{"formula": "a-InGaZnO4 at a low density of 5.24 g/cm³", "case": "O atom (bonded to 2 In and 1 Ga; 2.86 Å from the defect) at interstitial H (charge -1; as a hydroxyl; nearest metals In at 2.6 Å, In at 2.6 Å, Ga at 2.7 Å, Ga at 2.8 Å and In at 2.8 Å)", "xc": "r²SCAN", "remark": "not checked against measurements; a learned potential made the glass; metals trap two of the electrons, and in HSE06 such forms are almost never as stable as charge +1; without the cell's charged background, about 0.2 eV higher per unit of positive charge; with the core hole its sign may differ", "initial-state contribution to the O 1s binding energy shift from the average over O atoms in the defect-free film [eV]": 0.34, "initial-state contribution to the O 1s binding energy shift, referenced to the same atom with no defect present [eV]": -0.13}